Within rev-vdW-DF2, Ir(CO)2 adsorbed on the Ir(100) surface is found to have a net adsorbate charge (Bader partitioning of the electron density) of 0.03 e, an adsorption-induced work function shift Δφ for a surface area of 1.19 nm² per adsorbate of 0.06 eV and a top harmonic vibrational frequency of the adsorbed species of 2012 cm-1.
atomic H adsorbed on Al/Rh-terminated RhAl(110) precovered with 4.9 I per nm² (1.01 nm² cell) was studied in rev-vdW-DF2, where its net adsorbate charge (Bader partitioning of the electron density) equals -0.34 e, its adsorption-induced work function shift Δφ equals -0.05 eV and its top harmonic vibrational frequency of the adsorbed species equals 1070 cm-1.
Within rev-vdW-DF2, SiH3SiH2 adsorbed on Mo(321) precovered with 6.3 Br per nm² (1.11 nm² cell) (remark: the layer rearranges into a higher form than its reference, and a lower one may exist) is found to have a net adsorbate charge (Bader partitioning of the electron density) of -0.65 e, an adsorption-induced work function shift Δφ of -0.01 eV and a top harmonic vibrational frequency of the adsorbed species of 2110 cm-1.
Within rev-vdW-DF2, adsorbed Ni(PF3)4 on NiSi(111) (mixed Ni/Si termination, I precoverage 3.9 nm⁻²) (1.54 nm² surface supercell) is found to have a net adsorbate charge (Bader partitioning of the electron density) of -0.10 e, an adsorption-induced work function shift Δφ of 0.04 eV and a top harmonic vibrational frequency of the adsorbed species of 897 cm-1.
c-CCH(O)CH2CH2CHCHCH2CH2/Rh(100) was studied in rev-vdW-DF2, where its net adsorbate charge (Bader partitioning of the electron density) equals -0.65 e, its adsorption-induced work function shift Δφ for a surface area of 1.16 nm² per adsorbate equals -1.08 eV and its top harmonic vibrational frequency of the adsorbed species equals 2991 cm-1.
Within rev-vdW-DF2, CH3CH2CH2 adsorbed on Al-terminated NiAl(100) is found to have a net adsorbate charge (Bader partitioning of the electron density) of -0.76 e, an adsorption-induced work function shift Δφ for a surface area of 1.0 nm² per adsorbate of -0.13 eV and a top harmonic vibrational frequency of the adsorbed species of 3001 cm-1.
Within r2SCAN+rVV10, C2H4 adsorbed on hydroxylated wurtzite ZnO(0001), with 5.6 bridging OH per nm² (coverage 0.92 per nm², intact) (remark: the slab has an unscreened polarization field; a bond of the surface opens) is found to have a Bader net charge on the adsorbed molecule or its fragments of 0.08 e and a vacuum-level change caused by the adsorbate of 0.92 eV.
Within rev-vdW-DF2, Al(CH3)2 adsorbed on Al-terminated θ-CuAl2(001) precovered with 3.8 (Cp) per nm² (1.83 nm² surface supercell) (remark: the surface itself rearranges; an adsorbed state may be short-lived; the search may have missed a lower arrangement of the layer) is found to have a net adsorbate charge (Bader partitioning of the electron density) of 0.45 e, an adsorption-induced work function shift Δφ of 0.00 eV and a top harmonic vibrational frequency of the adsorbed species of 3046 cm-1.
Within rev-vdW-DF2, TiCpCl3 adsorbed on Al-terminated γ-TiAl(110) precovered with 7.3 Cl per nm² (1.37 nm² surface supercell) (remark: the surface itself rearranges; the layer rearranges into a lower form than its reference; the search may have missed a lower arrangement of the layer; may include a further rebuilding of the surface; the layer is metastable) is found to have a net adsorbate charge (Bader partitioning of the electron density) of -0.63 e, an adsorption-induced work function shift Δφ of -0.71 eV and a top harmonic vibrational frequency of the adsorbed species of 3159 cm-1.
adsorbed MoO(OH)Br2 on Si-terminated Mo5Si3(110) was studied in rev-vdW-DF2 (remark: some starts fell apart, so it may be short-lived), where its net adsorbate charge (Bader partitioning of the electron density) equals -1.82 e, its adsorption-induced work function shift Δφ for a surface area of 1.01 nm² per adsorbate equals 0.31 eV and its top harmonic vibrational frequency of the adsorbed species equals 3556 cm-1.
SiH3 adsorbed on Ru/Si-terminated CsCl-type RuSi(110) precovered with 3.1 PF3 per nm² (0.97 nm² surface supercell) was studied in rev-vdW-DF2, where its net adsorbate charge (Bader partitioning of the electron density) equals 0.13 e, its adsorption-induced work function shift Δφ equals -0.08 eV and its top harmonic vibrational frequency of the adsorbed species equals 2129 cm-1.
HfHCpCl adsorbed on Hf/N-terminated HfN(100) was studied in rev-vdW-DF2, where its net adsorbate charge (Bader partitioning of the electron density) equals -0.43 e, its adsorption-induced work function shift Δφ for a surface area of 1.03 nm² per adsorbate equals 0.16 eV and its top harmonic vibrational frequency of the adsorbed species equals 3149 cm-1.
Within rev-vdW-DF2, SiH3 adsorbed on Si-terminated PtSi(011) (axes b < a < c) with 5.7 F per nm² adsorbed beforehand (1.58 nm² surface supercell) (remark: the surface itself rearranges; an adsorbed state may be short-lived; the layer has a lower arrangement that the search missed) is found to have a net adsorbate charge (Bader partitioning of the electron density) of 0.41 e, an adsorption-induced work function shift Δφ of -0.12 eV and a top harmonic vibrational frequency of the adsorbed species of 2196 cm-1.
Within rev-vdW-DF2, CO adsorbed on Si-terminated TaSi2(10-12) precovered with 5.9 O per nm² (1.53 nm² surface supercell) (remark: the surface itself rearranges) is found to have a net adsorbate charge (Bader partitioning of the electron density) of -0.42 e, an adsorption-induced work function shift Δφ of 0.11 eV and a top harmonic vibrational frequency of the adsorbed species of 1928 cm-1.
AlF(N(CH3)2)3 adsorbed on the mixed Al–Ru termination of RuAl(110) was studied in rev-vdW-DF2, where its net adsorbate charge (Bader partitioning of the electron density) equals -0.61 e, its adsorption-induced work function shift Δφ for a surface area of 1.77 nm² per adsorbate equals -0.44 eV and its top harmonic vibrational frequency of the adsorbed species equals 3094 cm-1.
HI adsorbed on C2H5-precovered Ru(0001) with 5.9 C2H5 per nm² (1.02 nm² surface supercell) was studied in rev-vdW-DF2, where its net adsorbate charge (Bader partitioning of the electron density) equals -0.03 e, its adsorption-induced work function shift Δφ equals 0.34 eV and its top harmonic vibrational frequency of the adsorbed species equals 2002 cm-1.